{"formula": "a 3-atom Cu cluster on Si(100)-(2×1), with one NH2 and one H on each dimer, and every NH2 on the same side of the row", "case": "lowest form found, unreacted with the surface", "xc": "PBEsol", "remark": "the same calculation in r2SCAN+rVV10 missed its lab check; may include a change of the surface itself; an atom lies within the surface; rests on an intact structure that is metastable against reacting with the surface; the flat form may be barely stable, or a saddle", "E_form per atom (vs. bulk metal) [eV]": 1.01, "cluster binding energy per atom with respect to atoms in vacuum (> 0 if bound) [eV]": 3.07}